Calculated properties

Compound, Space group, Case, Theory, Result
LaAg2Sn2, I4/mmm, -, PET-OMat-S (machine-learned potential), elastic constant C44 17.01 GPa; Poisson's ratio (Hill average) 0.358; longitudinal speed of sound in a polycrystal 3.406 km/s; transverse speed of sound in a polycrystal 1.603 km/s; elastic Debye temperature 183.5 K
Mg2AuGaSe4, I-42m, -, DFT (r2SCAN), lattice constant a 5.959 Å; lattice constant c 11.39 Å; density 5.182 g/cm³; mean distance to the nearest neighbour 2.481 Å
MgMoF6, P-31c, -1.6% biaxial strain in the (0001) plane, hybrid DFT (HSE06), volume 12.9 Å³/atom
Ca2Au3Ga, R-3m, on the lattice of Ca2Pd3Ga, r²SCAN+rVV10, density of states within about 0.2 eV of the Fermi level 0.399 states/eV per atom
C7H3ClN2O2, P-1, -, r²SCAN+rVV10, calculated band gap 2.82 eV
ordered YPt2In0.5Ga0.5, P-3m1, -, DFT (r2SCAN), volume 19.5 Å³/atom
Rh3GaC, Pm-3m, -, hybrid DFT (HSE06), longitudinal speed of sound in a polycrystal 6.015 km/s; transverse speed of sound in a polycrystal 2.948 km/s; elastic Debye temperature 422.1 K
Rb3RhH6, Fm-3m, at 6 GPa, hybrid DFT (HSE06), calculated band gap 4.97 eV